Simulation summary

r2SCAN+rVV10 predicts that polar orthorhombic (Pca21) ZrO2 with Sr on 3.12% of the cation sites and compensating vacancies on 1.56% of the O sites (stress-free, one quasi-random Zr31SrO63 cell) has a cell volume divided by the number of cation sites of 34.15 Å3 and a mean polar shift of the anions from ideal fluorite positions of 0.282 Å. r2SCAN+rVV10 predicts that wurtzite Zn₀.₆₇Mg₀.₃₃O:Hf with 4.17% cation-site substitution and 4.17% of cation sites vacant for charge compensation (stress-free, one quasi-random Zn28Mg16Hf2O48 cell) has a cell volume divided by the number of cation sites of 23.38 Å3, a lattice constant ratio (c/a) of 1.512 and an average internal structural parameter u of 0.4107. r2SCAN+rVV10 gives polar orthorhombic Hf₀.₅Zr₀.₅O₂ (space group 29) with a cation-site Ge fraction of 6.25% ((111) film at -2% biaxial strain, one quasi-random Hf15Zr15Ge2O64 cell, lowest unconstrained path found for polarization reversal in 32 formula units) a volume per cation at the transition state of 32.85 Å3 and a computed electronic band gap (at the transition state) of 4.43 eV. r2SCAN+rVV10 predicts that the polar Pca2₁ phase of ZrO₂ with 3.12 cat.% Nb and N on 1.56% of anion sites (stress-free, one quasi-random Zr31NbO63N cell, uniform polarization reversal through the tetragonal structure) has a volume per cation at the transition state of 33.93 Å3 and a computed electronic band gap (at the transition state) of 3.75 eV. r2SCAN+rVV10 predicts that antipolar orthorhombic (Pbca) Hf0.5Zr0.5O2 with Sb on 6.25% of the cation sites and compensating vacancies on 1.56% of the O sites (stress-free, one quasi-random Hf15Zr15Sb2O63 cell) has a cell volume divided by the number of cation sites of 33.60 Å3. r2SCAN+rVV10 predicts that hexagonal wurtzite AlN containing lanthanum on 16.7% of cation sites, arranged as whole columns along [0001] (stress-free, Al40La8N48 cell) has a cell volume divided by the number of cation sites of 23.62 Å3, a lattice constant ratio (c/a) of 1.600 and an average internal structural parameter u of 0.3830. r2SCAN+rVV10 predicts that tetragonal (P42/nmc) ZrO₂:Fe with Fe at a cation-site fraction of 12.5% and compensating V_O at an O-site fraction of 3.12% (stress-free, one quasi-random Zr28Fe4O62 cell) (remark: the tetragonal cell is distorted, and is tetragonal only on average) has a cell volume divided by the number of cation sites of 33.31 Å3 and a M_tot per cell (spin only, FM start) of 20 μB. r2SCAN+rVV10 predicts that wurtzite Al₀.₆₇Sc₀.₃₃N with 8.33% Y on the cation sublattice ((0001) film at +2% biaxial strain, one quasi-random Al28Sc16Y4N48 cell) has a cell volume divided by the number of cation sites of 24.30 Å3, a lattice constant ratio (c/a) of 1.437, an average internal structural parameter u of 0.4142 and a mean biaxial stress (tension positive) of 4.4 GPa. r2SCAN+rVV10 gives polar orthorhombic (Pca21) HfO2 with La on 6.25% of the cation sites and Nb on 6.25% of the cation sites (stress-free, one quasi-random Hf28La2Nb2O64 cell, uniform polarization reversal with the polar and spacer layers swapping roles) (remark: another path to the same state is lower) a volume per cation at the transition state of 35.81 Å3 and a computed electronic band gap (at the transition state) of 3.86 eV. r2SCAN+rVV10 predicts that rs-GaN with 8.33 cation% Mg and 8.33 cation% Ti (stress-free, one quasi-random Ga40Mg4Ti4N48 cell) has a cell volume divided by the number of cation sites of 18.83 Å3. r2SCAN+rVV10 gives sphalerite-structure AlN:Cr (16.7 at.% of cations) (stress-free, one quasi-random Al40Cr8N48 cell) a cell volume divided by the number of cation sites of 21.11 Å3 and a M_tot per cell (spin only, FM start) of 24 μB. r2SCAN+rVV10 gives polar orthorhombic (Pca21) HfO₂ with Y on 3.12% of the cation sites and Ta on 3.12% of the cation sites (stress-free, one quasi-random Hf30YTaO64 cell) a cell volume divided by the number of cation sites of 33.21 Å3 and a mean polar shift of the anions from ideal fluorite positions of 0.286 Å. r2SCAN+rVV10 predicts that B3-type AlN with cation-site occupancies of 16.7% Mg and 8.33% Ta (stress-free, one quasi-random Al36Mg8Ta4N48 cell) has a cell volume divided by the number of cation sites of 22.17 Å3. r2SCAN+rVV10 predicts that antipolar orthorhombic (Pbca) HfO₂ doped with 3.12 cat.% Ba, charge-compensated by oxygen vacancies on 1.56% of the O sites (clamped to the polar phase's (111) plane at +1% biaxial strain, in its own lowest orientation, one quasi-random Hf31BaO63 cell) has a cell volume divided by the number of cation sites of 33.80 Å3 and a mean biaxial stress (tension positive) of 4.7 GPa. r2SCAN+rVV10 gives wurtzite GaN:Hf with 12.5% cation-site substitution and 4.17% of cation sites vacant for charge compensation (stress-free, one quasi-random Ga40Hf6N48 cell, uniform polarization reversal through the layered hexagonal structure) a volume per cation at the transition state of 22.83 Å3, a lattice parameter ratio c/a of the transition-state structure of 1.401 and a computed electronic band gap (at the transition state) of 1.92 eV. r2SCAN+rVV10 predicts that polar orthorhombic ZrO₂ (space group 29) with a cation-site Ti fraction of 9.38% (stress-free, one quasi-random Zr29Ti3O64 cell, lowest unconstrained path found for polarization reversal in 32 formula units) has a volume per cation at the transition state of 33.76 Å3 and a computed electronic band gap (at the transition state) of 3.73 eV. r2SCAN+rVV10 predicts that rs-AlN with 12.5 cation% Zn and 12.5 cation% Ti (stress-free, one quasi-random Al36Zn6Ti6N48 cell) has a cell volume divided by the number of cation sites of 17.26 Å3. r2SCAN+rVV10 gives wurtzite GaN with Ca on 12.5% of the cation sites and Zr on 12.5% of the cation sites (stress-free, one quasi-random Ga36Ca6Zr6N48 cell, uniform polarization reversal through the layered hexagonal structure) a volume per cation at the transition state of 24.17 Å3, a lattice parameter ratio c/a of the transition-state structure of 1.362 and a computed electronic band gap (at the transition state) of 1.53 eV. r2SCAN+rVV10 predicts that wurtzite GaN with 4.17% Er on the cation sublattice (stress-free, one quasi-random Ga46Er2N48 cell, lowest unconstrained path found for polarization reversal in 48 formula units) (remark: 4f levels left out) has a volume per cation at the transition state of 23.67 Å3, a lattice parameter ratio c/a of the transition-state structure of 1.652 and a computed electronic band gap (at the transition state) of 2.17 eV. r2SCAN+rVV10 predicts that B-doped layered hexagonal GaN (4.17% of cation sites, layers held flat) (clamped to the wurtzite phase's (0001) plane at -2% biaxial strain, one quasi-random Ga46B2N48 cell) has a cell volume divided by the number of cation sites of 22.85 Å3, a lattice constant ratio (c/a) of 1.792 and a mean biaxial stress (tension positive) of -20.9 GPa. r2SCAN+rVV10 predicts that polar orthorhombic (Pca21) Hf0.5Zr0.5O2 with La on 6.25% of the cation sites and compensating vacancies on 1.56% of the O sites ((111) film at -1% biaxial strain, one quasi-random Hf15Zr15La2O63 cell, uniform polarization reversal with the polar and spacer layers swapping roles) has a volume per cation at the transition state of 33.94 Å3 and a computed electronic band gap (at the transition state) of 4.27 eV. r2SCAN+rVV10 gives charge-compensated Gd/Si co-doped polar orthorhombic ZrO₂ (Pca2_1) with Gd on 12.5% and Si on 6.25% of cation sites and vacancies on 3.12% of O sites (stress-free, one quasi-random Zr26Gd4Si2O62 cell) (remark: the polar phase is strongly distorted) a cell volume divided by the number of cation sites of 34.43 Å3 and a mean polar shift of the anions from ideal fluorite positions of 0.227 Å. r2SCAN+rVV10 predicts that tetragonal (P42/nmc) Hf₀.₅Zr₀.₅O₂:Lu with Lu at a cation-site fraction of 6.25% and compensating V_O at an O-site fraction of 1.56% (clamped to the polar phase's (001) plane at 0% biaxial strain, in its own lowest orientation, one quasi-random Hf15Zr15Lu2O63 cell) (remark: the tetragonal cell is distorted, and is tetragonal only on average) has a cell volume divided by the number of cation sites of 33.75 Å3 and a mean biaxial stress (tension positive) of 1.2 GPa. r2SCAN+rVV10 predicts that P42/nmc tetragonal Hf₀.₂₅Zr₀.₇₅O₂ containing 3.12% cerium on the metal sites (stress-free, one quasi-random Zr24Hf7CeO64 cell) has a cell volume divided by the number of cation sites of 33.64 Å3. r2SCAN+rVV10 gives P21/c HfO₂ with 6.25% of the cations replaced by Ba, charge-balanced by O vacancies at 3.12% site concentration (clamped to the polar phase's (001) plane at 0% biaxial strain, in its own lowest orientation, one quasi-random Hf30Ba2O62 cell) a cell volume divided by the number of cation sites of 35.07 Å3 and a mean biaxial stress (tension positive) of 0.7 GPa. r2SCAN+rVV10 gives charge-compensated La/Ge co-doped polar orthorhombic ZrO₂ (Pca2_1) with La on 6.25% and Ge on 3.12% of cation sites and vacancies on 1.56% of O sites (stress-free, one quasi-random Zr29La2GeO63 cell, uniform polarization reversal with the polar and spacer layers swapping roles) (remark: includes an atom's hop to another site) a volume per cation at the transition state of 34.72 Å3 and a computed electronic band gap (at the transition state) of 4.32 eV. r2SCAN+rVV10 gives HfO₂:Al (Pca2₁, 6.25% cation-site substitution, 1.56% of O sites vacant for charge balance) ((001) film at +2% biaxial strain, one quasi-random Hf30Al2O63 cell, lowest unconstrained path found for polarization reversal in 32 formula units) a volume per cation at the transition state of 33.97 Å3 and a computed electronic band gap (at the transition state) of 4.02 eV. r2SCAN+rVV10 gives t-phase (P42/nmc) ZrO₂ with Y and Ga dopants on 3.12% and 3.12% of the cation sites and compensating vacancies on 1.56% of the O sublattice (stress-free, one quasi-random Zr30YGaO63 cell) a cell volume divided by the number of cation sites of 33.55 Å3. r2SCAN+rVV10 gives polar orthorhombic Hf₀.₅Zr₀.₅O₂ (space group Pca2₁) (clamped to the polar phase's (001) plane at -1% biaxial strain, in its own lowest orientation, one quasi-random Hf16Zr16O64 cell) a cell volume divided by the number of cation sites of 33.04 Å3 and a mean biaxial stress (tension positive) of -5.0 GPa. r2SCAN+rVV10 predicts that tetragonal (P42/nmc) ZrO₂ with uncompensated O vacancies on 3.12% of the O sites (clamped to the polar phase's (001) plane at 0% biaxial strain, in its own lowest orientation, Zr32O62 cell) has a cell volume divided by the number of cation sites of 33.80 Å3 and a mean biaxial stress (tension positive) of 1.9 GPa. r2SCAN+rVV10 predicts that tetragonal (P42/nmc) HfO₂:Gd with Gd at a cation-site fraction of 12.5% and compensating V_O at an O-site fraction of 3.12% (clamped to the polar phase's (001) plane at 0% biaxial strain, in its own lowest orientation, one quasi-random Hf28Gd4O62 cell) (remark: the tetragonal cell is distorted, and is tetragonal only on average) has a cell volume divided by the number of cation sites of 34.06 Å3 and a mean biaxial stress (tension positive) of 0.7 GPa. r2SCAN+rVV10 predicts that Hf₀.₅Zr₀.₅O₂:Gd (Pca2₁, 6.25% cation-site substitution, 1.56% of O sites vacant for charge balance) ((001) film at -3% biaxial strain, one quasi-random Hf15Zr15Gd2O63 cell, uniform polarization reversal with the polar and spacer layers swapping roles) (remark: 4f levels left out) has a volume per cation at the transition state of 32.56 Å3 and a computed electronic band gap (at the transition state) of 3.99 eV.